ordered In0.5Al0.5Sb0.25As0.75 in P-4m2, No. 115, +1.5% uniaxial strain along [001], other dimensions held; r²SCAN; elastic strain energy 1.665 meV/atom; uniaxial tensile stress (negative in compression) 1.310 GPa
ZnS in P3m1, -1.5% biaxial strain in the (10-10) plane; r²SCAN; elastic strain energy 3.939 meV/atom; mean biaxial stress (tension positive) -2.168 GPa